First-principles data

Crystal  Symmetry  System  Method  Remark  Result
LaPd5  Cmmm  -  optPBE-vdW  -  calculated band gap 0.00 eV
AuCuIn  -  thin film exposing the (001) face, approximately 14 Å thick, indexed in the ordered unit cell, with Al on the outermost In sites  DFT-PBEsol  -  calculated band gap 0.00 eV
U2W  I4/mmm  (100) facet, 5.1 Å thin film  HSE12s  doubtful: it includes the strain energy of another functional's geometry  surface formation energy 2.29 J/m^2
1T-TiS2  P-3m1  Fe substituting for Ti, 25% Fe  HLE17  -  total magnetic moment per cell 2.086 Bohr magnetons; largest single-site spin moment (m_max) 2.631 Bohr magnetons
Mg2FeTaO6  R3  -  SevenNet-0 (machine-learned potential)  not the ground state  c44 67.01 GPa; Poisson's ratio from the Hill-averaged bulk and shear moduli 0.300
AgCuIn4  Fmmm  Ni_Cu defect, 1 of 4 replaced  DFT (r2SCAN)  -  lattice constant a 9.438 Å; b lattice parameter 9.419 Å; c-axis length 11.34 Å; mean dopant-site bond length (CN = 10) 2.788 Å; lattice volume change on a per-atom basis -0.844 %
HfSnS2Te2  Cm  As_Te defect (site 3 of 3), 1 of 12 replaced  DFT-PBEsol  -  substitution energy E_sub 1.00 eV
SrIn2I4  C2/m  (100) surface, 6.1 Å film  DFT (LDA)  -  CBM depth below vacuum 3.36 eV